First-principles data

formula, symmetry, case, theory, remark, result
Pb2MnNSb, P4/mmm, -, DFT-r2SCAN, not the ground state, density of states within about 0.2 eV of the Fermi level 0.419 states/eV per atom; spin polarisation near the Fermi level 3.35 %; largest spin moment on one atom 4.109 μB
Mg2HfAu2Ga2, R-3m, -, LAK, -, density of states within about 0.2 eV of the Fermi level 0.343 states/eV per atom
CaMg, "Pm-3m, no. 221", -, rSCAN, -, density of states within about 0.2 eV of the Fermi level 0.849 states/eV per atom; mean Fermi velocity 6.140 10⁵ m/s
LiTiZr2O6, "I4/m, no. 87", at the lattice parameters of LiTiPb2O6, DFT (LDA), -, density of states within about 0.2 eV of the Fermi level 0.416 states/eV per atom; largest spin moment on one atom 0.000 μB
CoSbTe, Pmn21, -, WC, -, density of states within about 0.2 eV of the Fermi level 0.353 states/eV per atom
Zr6In2N, "P4/mmm, no. 123", -, DFT-HSE06, -, density of states within about 0.2 eV of the Fermi level 0.672 states/eV per atom
TaRu5Si4, "P4/mmm, no. 123", -, DFT (LDA), -, density of states within about 0.2 eV of the Fermi level 0.357 states/eV per atom
Sr3Mg4La, "P4/mmm, no. 123", -, DFT-r2SCAN, -, density of states within about 0.2 eV of the Fermi level 0.941 states/eV per atom
hR24-WB3, -, -, DFT-r2SCAN, -, density of states within about 0.2 eV of the Fermi level 0.094 states/eV per atom
In2PbFeCl6, R-3, -0.8% uniaxial strain along [11-20], MS-B86bl, -, density of states within about 0.2 eV of the Fermi level 0.520 states/eV per atom; spin polarisation near the Fermi level -100 %; largest spin moment on one atom 3.535 μB
VNi2Se6, "C2/m, no. 12", -, rVV10, -, density of states within about 0.2 eV of the Fermi level 0.583 states/eV per atom; spin polarisation near the Fermi level 42.92 %; shear modulus (Hill average) 8.04 GPa; Young's modulus (Hill average) 22.67 GPa; largest spin moment on one atom 1.282 μB; Poisson's ratio (Hill average) 0.409
NpNi2, Fd-3m, -, SOGGA11, doubtful: the cell isn't fully relaxed, density of states within about 0.2 eV of the Fermi level 2.093 states/eV per atom; spin polarisation near the Fermi level 51.72 %; largest spin moment on one atom 2.998 μB